Computed values

Within optB88-vdW//rev-vdW-DF2, the decomposition of surface-bound CH3CH2I to surface-bound CH2CH2I and H on Mo(110) with 1.7 coadsorbed C6H6 per nm² (surface cell area 1.75 nm²) (remark: the same calculation in rev-vdW-DF2 missed its lab check on clean surfaces' barriers; the saddle is mainly another motion than the bond's breaking; a reactant or product has no intact minimum; further bonds break past the saddle) is found to have an activation energy from the adsorbed reactant of 0.01 eV. Within RPBE//rev-vdW-DF2, the reaction NiCp(NO)* → Ni(Cp)* + NO* on Al-terminated Ni2Al3(10-11) (remark: it probably has a faster way to split; only an estimate, as no saddle converged; further bonds break past the saddle) is found to have an activation energy from the adsorbed reactant of 0.37 eV and an apparent activation energy relative to the gas-phase reactant of -1.53 eV.